Compound & Case & Method & Remark & Result \\
\hline
the reaction Al(N(CH3)2)(CH3O)* → Al(CH3O)* + N(CH3)2* on Al-terminated D023-ZrAl3(110) & - & RPBE//rev-vdW-DF2 & this method puts whole depositions too far uphill & reaction energy with each species adsorbed separately 0.06 eV \\
the reaction Hf(cyclo[CCHCHCHCH])(Cp)* → Hf(cyclo[CCHCHCHCH])* + (Cp)* on Hf/N-terminated HfN(100) & - & r2SCAN+rVV10//rev-vdW-DF2 & this method puts whole depositions too far uphill & reaction energy with each species adsorbed separately 0.68 eV \\
amorphous Si3N4 surface terminated with 4.3 NH2 and 4.3 NH per nm² & etch step (*N)2Si(OH)2 + H2O(g) + H2O(g) → (*N)Si(OH)3 + *NH + H2O(g) (H2O breaking the Si-N back bond, with a second H2O as the proton's relay; once the site has reacted with 1 H2O), at the Si that starts bonded to O at 1.65, O at 1.66, N at 1.74 and N at 1.74 Å, whose 1.74 Å bond breaks, 1.16 nm² cell & HSE06-D3(BJ)//r2SCAN+rVV10 & not checked against measurements; its edge-sharing tetrahedra may be unusually reactive; one patch of a glass that a learned potential made; one site of one small amorphous model; the surface is metastable, as it has a lower form & reaction energy from separated reactants to separated products -0.23 eV; reaction energy before product desorption (relative to isolated reactants) -0.56 eV \\
reaction Al(C2H5)2(EtCp)* → Al(C2H5)2* + (EtCp)* on Al-terminated Ni2Al3(10-11) & - & r2SCAN+rVV10//rev-vdW-DF2 & this method puts whole depositions too far uphill; an adsorbate's ring lies on the surface, and has nearly left its metal & reaction energy with each species adsorbed separately -0.56 eV \\
otherwise clean Ge(001)-2×1 & reaction Al(CH3)2* → AlCH3* + CH3* (decomposition of an adsorbed fragment; the group's CH3 moves to a surface Ge atom that is three or more bonds from its site, and its Al atom bonds to a surface Ge atom that is two bonds from its site) at the two atoms of one dimer (Ge-Al(CH3)2 and Ge-CH3), 2.56 nm² cell & HSE06-D3(BJ)//r2SCAN+rVV10 & not checked against measurements & ΔE to the best-site product found -0.60 eV \\
CH3OH(ads) → CH3O(ads) + H(ads) on Mo(110) at a CO precoverage of 7.1 nm⁻² & 1.12 nm² cell & r2SCAN+rVV10//rev-vdW-DF2 & not checked against measurements & reaction energy with each species adsorbed separately -1.22 eV \\
reaction of adsorbed Si3H8 with adsorbed chlorine to form adsorbed SiH3SiH2SiH2 and adsorbed HCl on Co/Si-terminated CoSi(100) carrying 8.5 preadsorbed Cl atoms per nm² & 1.17 nm² cell & optB88-vdW//rev-vdW-DF2 & not checked against measurements; the surface itself rearranges; it may split as it lands; the layer rearranges into a higher form than its reference, and a lower one may exist & reaction energy with each species adsorbed separately 0.42 eV \\
(2×1)-reconstructed Si0.5Ge0.5(100) surface with each dimer atom terminated by one chlorine atom & etch step (*Si)2SiCl2 → the surface without it + SiCl2(g) (SiCl2 leaving; once the site has reacted with 1 HCl), at the Si that starts bonded to Cl at 2.06, Cl at 2.07, Si at 2.36 and Si at 2.38 Å, whose 2.36 Å bond breaks, whose 2.38 Å bond breaks, 1.22 nm² cell & r2SCAN+rVV10 & this method missed its lab check on desorption; includes the strain of a crowded layer; one random arrangement of the alloy; other bonds change too & reaction energy to separated products 2.98 eV; desorption energy of the gas-phase product 0.75 eV \\
fluorinated monoclinic HfO2(-111), with 18.3 F per nm² & ligand transfer F* + TiCl4 → Cl* + TiFCl3, which hands Cl to a top Hf atom (originally bonded to 5 F and 3 O; already with 2 Cl in place of as many F; already 2.8 Å from its original site), 1.31 nm² cell & ωB97M-V//r2SCAN+rVV10 & not checked against measurements; the starting surface has a lower form; the surface is metastable, as it has a lower form & reaction energy from the separated reactants to the separated products 0.14 eV; ΔE from separated reactants to adsorbed products, prior to desorption 0.30 eV; energy of reaction from isolated reactants to desorbed products, with the surface in its most stable structure found -0.08 eV \\
the reaction SiH2I2* → SiHI2* + H* on Si-terminated NbSi2(10-12) precovered with 7.8 CH3O per nm² & 1.53 nm² cell & RPBE//rev-vdW-DF2 & not checked against measurements; the surface itself rearranges; it may split as it lands; includes a transfer of charge that depends on the cell, and is probably overstated & reaction energy with each species adsorbed separately 0.58 eV \\
bond scission of adsorbed AlHF that gives AlF* and H* on platinum (111) & - & rev-vdW-DF2 & this method puts whole depositions too far uphill & reaction energy with each species adsorbed separately -1.45 eV \\
the reaction H2O* → OH* + H* on Rh(211) precovered with 1.7 (Cp) per nm² & 1.78 nm² cell & r2SCAN+rVV10//rev-vdW-DF2 & not checked against measurements; the search may have missed a lower arrangement of the layer; the slab's lower magnetic state isn't used & reaction energy with each species adsorbed separately -0.61 eV \\
elementary step N2H4* → NH2NH* + H* on the Ru(10-15) surface precovered by 1.2 chd nm⁻² & 1.69 nm² cell, chd: 1,3-cyclohexadiene & rev-vdW-DF2 & not checked against measurements & reaction energy with each species adsorbed separately -0.80 eV \\
the reaction Al(CH3)* + H* → Al* + CH4* on Al/Cu-terminated θ-CuAl2(101) & - & r2SCAN+rVV10//rev-vdW-DF2 & this method puts whole depositions too far uphill & reaction energy with each species adsorbed separately 0.11 eV \\
the reaction [CH3][N]1[SiH]2[N]([CH3])[C]12[CH3]* → cyclo[C(CH3)N(CH3)SiHN(CH3)]* on Co(0001) & - & RPBE//rev-vdW-DF2 & not checked against measurements & reaction energy with each species adsorbed separately 1.20 eV \\
La2Si2O7 glass & reaction Si-O + H2S → Si-SH + H-O of one molecule with one Si-O bond, at one typical bond & r2SCAN on r2SCAN+rVV10 geometries & the same calculation in r2SCAN+rVV10 missed its lab check on reaction energies; a learned potential made the glass; the search is unsure in glasses with a metal; many such bonds gave no path & E(product) − E(empty glass) − E(free molecule) 2.11 eV \\
carbon-doped oxide (SiCOH) with one CH3 for every three Si (amorphous Si30C10O55H30 model) & reaction Si-CH3 + H2S → Si-SH + CH4 of one molecule with one Si-CH3 bond, at one 1.84 Å bond picked for a low transition state, with the attacked Si bonded to 3 O and 1 C, and the leaving C to 3 H and 1 Si at angles of 109°, 111° and 112° to the bond & r2SCAN+rVV10 & this method missed its lab check on reaction energies; the glass is a bond-switching model & reaction energy E_rxn (w.r.t. the isolated molecule and bare glass, by-product outgassed, negative if downhill) -0.62 eV \\
AlClF* dissociation to AlCl* + F* on the RuAl(110) surface exposing both Al and Ru & - & RPBE//rev-vdW-DF2 & this method puts whole depositions too far uphill & reaction energy with each species adsorbed separately 0.60 eV \\
the reaction cyclo[C(CH3)CH(O)CHCCH]* + O* → cyclo[C(CH3)CCCHCH(O)]* + OH* on Ir(100) & - & r2SCAN+rVV10//rev-vdW-DF2 & not checked against measurements & reaction energy with each species adsorbed separately -0.17 eV \\
surface reaction SiI2(a) → SiI(a) + I(a) on the Si termination of HfSi(210) (unit cell axes b < c < a) & - & optB88-vdW//rev-vdW-DF2 & not checked against measurements & reaction energy with each species adsorbed separately -0.12 eV \\
α-cristobalite SiO2(101) with 4.9 single silanols per nm² & reaction O-GaEt(OH)* + H2O → O-Ga(OH)2* + C2H6 (co-reactant's ligand exchange; following O-H* + GaEt3 → O-GaEt2* + C2H6 and then O-GaEt2* + H2O → O-GaEt(OH)* + C2H6; the grafted Ga is bonded to one O and one OH of the surface), 1.63 nm² cell & HSE06-D3(BJ)//r2SCAN+rVV10 & not checked against measurements & reaction energy from separated reactants to separated products -0.01 eV; reaction energy at the best site found, after byproduct desorption and relative to the separated reactants -0.52 eV; reaction energy ΔEr before product desorption, referenced to the separated reactants -0.33 eV; gaseous product desorption energy 0.32 eV \\
Ta(110) with 4.9×10¹⁴ Cl/cm² on its terrace & etch step *TaOCl2 + *Cl → TaOCl3(g) (the Ta is an adatom, and takes Cl from the terrace), 1.23 nm² cell & r2SCAN+rVV10 & not checked against measurements & reaction energy to the separated products 4.67 eV; surface reaction energy before product desorption 0.40 eV; E_des of the gaseous product 4.27 eV \\
reaction Cu(Cp)* → Cu(cyclo[CCHCHCHCH])* + H* on Al/Cu-terminated η2-CuAl(001) (axes b < c < a) & - & r2SCAN+rVV10//rev-vdW-DF2 & this method puts whole depositions too far uphill & reaction energy with each species adsorbed separately 0.21 eV \\
(100)-oriented LiF surface & ligand transfer F* + Hacac → acac* + HF, which hands acac to a top Li atom (originally bonded to 5 F), 1.18 nm² cell & r2SCAN+rVV10 & not checked against measurements; other bonds change too & ΔE from separated reactants to adsorbed products, prior to desorption 1.22 eV \\
Si(100) 2×1 with both atoms of every dimer bearing one Cl & etch step Cl(g) → Cl (on the site's own Si), with the surface's P-Si and Si-Cl parted, and Si-Cl formed (the first reaction of Cl• near the Si-Si dimer bond of (*Si)2(*SiCl)SiCl; doped with P; P in place of a subsurface Si, two bonds from the site), 1.18 nm² cell & rev-vdW-DF2//r2SCAN+rVV10 & not checked against measurements; without the halogen atom's spin-orbit coupling & energy of the product relative to the separated reactants -3.15 eV \\
surface step SiClOC(CH3)(CHC(CH3)(O))* → SiOC(CH3)(CHC(CH3)(O))* + Cl* on the Co/Si-terminated CoSi2(110) surface & - & r2SCAN+rVV10//rev-vdW-DF2 & not checked against measurements & reaction energy with each species adsorbed separately 0.29 eV \\
fluorine-passivated α-Al2O3(0001) with 10.2 fluorine atoms per nm² & ligand transfer F* + Ga(CH3)3 → CH3* + GaF(CH3)2, which hands CH3 to a top Al atom (originally bonded to 2 O and 2 F), 1.37 nm² cell & r2SCAN+rVV10 & not checked against measurements; the starting site has a lower form & reaction energy from the separated reactants to the separated products 0.33 eV \\
reaction Co(acac)3* + H* → Co(acac)2* + Hacac* on Al/Co-terminated CoAl(110) & Hacac: acetylacetone (enol), acac: acetylacetonate & rev-vdW-DF2 & this method puts whole depositions too far uphill; the program warned about an electronic state & reaction energy with each species adsorbed separately -1.06 eV \\
splitting of surface-bound Ta(HI)NI3 into surface-bound TaNI3 and HI on the nitrogen-terminated (10-11) face of the epsilon phase of TaN & - & r2SCAN+rVV10//rev-vdW-DF2 & this method puts whole depositions too far uphill & reaction energy with each species adsorbed separately -1.09 eV \\
amorphous Si30B8O72 (borosilicate glass, 4 B : 15 Si) & reaction B-O + H2 → B-H + H-O of one molecule with one B-O bond, at one 1.37 Å bond picked for a low transition state, with the attacked B bonded to 3 O, and the leaving O to 1 B and 1 Si at an angle of 124° to the bond & rev-vdW-DF2 on r2SCAN+rVV10 geometries & the same calculation in r2SCAN+rVV10 missed its lab check on reaction energies; the glass is a bond-switching model & E(product) − E(empty glass) − E(free molecule) 0.71 eV \\
CH4(ads) → CH3(ads) + H(ads) on tetragonal MoSi2(110) (Mo/Si termination) & - & rev-vdW-DF2 & not checked against measurements & reaction energy with each species adsorbed separately 0.41 eV \\
splitting of chemisorbed CH3CHO into adsorbed CH3CO and a hydrogen adatom on Al-terminated NiAl(100) & - & r2SCAN+rVV10//rev-vdW-DF2 & not checked against measurements & reaction energy with each species adsorbed separately -0.27 eV \\